DFT results

1. MnGe in P213: DFT-r2SCAN enthalpy of formation -0.07 eV per atom